DFT results

crystal  symmetry  method  calculated band gap [eV]
scandium aluminate  R32  HSE06  6.41